At the HSE06 level, Cr$_{5}$NiO$_{9}$ (space group P$\bar{3}$, #147) shows a sizes of the largest moments within atomic spheres (Cr) of 2.45 μB and a sizes of the largest moments within atomic spheres (Ni) of 1.68 μB. At the r2SCAN level, Al$_{4}$CrHf (space group Pmma, #51) shows a formation energy of -0.1 eV per atom. According to r2SCAN+rVV10, Sn$_{2}$Cu$_{2}$Ca$_{3}$P$_{4}$ (space group P$\bar{3}$m1, #164) has a field gradient Vzz (Cu) of 11.6 ×10²¹ V/m², a field gradient's asymmetry (Cu) of 0.00, a quadrupole coupling size (Cu) of 61.6 MHz, a highest NQR line (Cu) of 30.8 MHz, a field gradient Vzz (Sn) of -9.62 ×10²¹ V/m² and a field gradient's asymmetry (Sn) of 0.00. At the r2SCAN level, InPd$_{2}$BaSb (space group P4/nmm, #129) shows an absorption of a small sphere in water (400 to 700 nm) of 32 μm²/μm³ and an absorption of a small sphere in water (700 to 1350 nm) of 6.2 μm²/μm³. At the r2SCAN+U shifted to the HSE06 gap level, MoRbF$_{4}$ (space group P2$_{1}$/c, #14) shows a refractive index at 589 nm (nearly perpendicular to the ab plane) of 1.57, a refractive index at 589 nm (along b) of 1.58 and a refractive index at 589 nm (at 3° from a) of 1.60. According to r2SCAN+rVV10, AmFrBr$_{6}$ (space group R$\bar{3}$m, #166) has a hole mass (in the ab plane) of 1.2 m_e and a hole mass (along c) of 7.0 m_e. According to r2SCAN+rVV10, K3CePu2Se6 (space group C2/m) has a sizes of spin moments (with spin-orbit coupling, Ce) of 1.01 μB, a sizes of spin moments (with spin-orbit coupling, Pu) of 4.66 μB and a net spin moment (with spin-orbit coupling) of 10.71 μB per formula unit. At the r2SCAN level, MgPt4CuGa2 (space group R-3m) shows an interband ε2 (0.5 eV) of 44, an interband ε2 (0.75 eV) of 14, an interband ε2 (1 eV) of 12, an interband ε2 (1.25 eV) of 13, an interband ε2 (1.5 eV) of 12 and an interband ε2 (2 eV) of 9.0. At the r2SCAN level, Ir$_{2}$Ru$_{3}$V$_{3}$ (space group Pmmm, #47) shows a formation energy of -0.3 eV per atom. At the r2SCAN level, InTiHfC (space group P$\bar{6}$m2, #187) shows a colour CIELAB (L*) of 76, a colour CIELAB (a*) of -1, a colour CIELAB (b*) of 4 and a colour CIELAB (C*) of 4. According to HSE06, LuUF6 (space group Fm-3m) has a theoretical least direct gap of 2.20 eV. According to r2SCAN with spin–orbit coupling, InBa$_{3}$Sb$_{3}$ (space group Pnma, #62) has a valence spin splitting of 0.00 meV, a valence spin splitting coefficient α of 0.00 eV Å, a conduction spin splitting of 0.00 meV and a conduction spin splitting coefficient α of 0.00 eV Å. According to r2SCAN, Sn$_{4}$Pt$_{2}$Rh (space group R$\bar{3}$m, #166) has a nearest neighbours (Pt–Sn) of 2.65 Å and a nearest neighbours (Rh–Sn) of 2.74 Å. At the r2SCAN level, EuB$_{8}$O$_{15}$H$_{4}$ (space group P2$_{1}$, #4) shows a volume of 10 Å³ per atom. At the r2SCAN+rVV10 level, GaLa$_{4}$TeS$_{2}$ (space group P2/m, #10) shows an absorption of a small sphere in water (400 to 700 nm) of 25 μm²/μm³ and an absorption of a small sphere in water (700 to 1350 nm) of 12 μm²/μm³. According to r2SCAN+U, Ni$_{3}$Ca$_{2}$O$_{8}$ (space group C2/m, #12) has a mean Bader charge (Ca) of 1.61 e, a mean Bader charge (Ni) of 1.56 e and a mean Bader charge (O) of -0.99 e.